Computed values

## C23H30O9 (P1)
r2SCAN with spin–orbit coupling results
r2SCAN gap with the coupling: 4.05 eV

## Ca5Si2As6 (Pbam)
r2SCAN meta-GGA results
mean Bader charge (Ca): 1.43 e
mean Bader charge (Si): 0.91 e
mean Bader charge (As): -1.49 e

## HfCuIn2 (P4/mmm)
r2SCAN meta-GGA results
plasma frequency: 4.88 eV
rms Fermi velocity: 7.36 ×10⁵ m/s
resistivity times mean free path: 16.3 ×10⁻¹⁶ Ω m²
lowest plasma frequency: 4.78 eV
highest plasma frequency: 5.07 eV
resistivity times mean free path along best axis: 15.0 ×10⁻¹⁶ Ω m²

## La12Ga6C (R-3)
r2SCAN meta-GGA results
electrons per atom (filled shells, La 5d): 2.1
band centre from the Fermi level (filled shells, La 5d): -1.44 eV
electrons per atom (filled shells, La 4f): 0.1
band centre from the Fermi level (filled shells, La 4f): -0.97 eV
electrons per atom (filled shells, Ga 4s): 1.2
band centre from the Fermi level (filled shells, Ga 4s): -5.68 eV